First-principles data

With DD-PBE0 on HSE06 geometries, we obtain for a germanium–sulfur defect pair (Ge_{Al}–S_{N}) in wurtzite aluminum nitride in P6_3mc, hexagonal (charge -1, spin 1/2, about Cs symmetry, nucleus: Al with 4 N at 1.86 to 1.91 Å, 3.18 Å from the atom with the most spin, mean of 2 alike) (remark: the isotropic part lacks core polarization) an a_iso(²⁷Al) of 8.32 MHz and a ²⁷Al anisotropic hyperfine constant b (A∥ = a + 2b) of 0.49 MHz. Calculations on vanadium (V, which isn't a vacancy) on Al's site in α-Al2O3 in R-3c (charge 0, spin 1, about C3 symmetry, nucleus: Al with 6 O at 1.85 to 1.97 Å, 2.81 Å from the atom with the most spin, mean of 3 alike) with r²SCAN on HSE06 geometries (remark: the isotropic part lacks core polarization) yield an a_iso(²⁷Al) of 2.85 MHz and a ²⁷Al anisotropic hyperfine constant b (A∥ = a + 2b) of 0.84 MHz.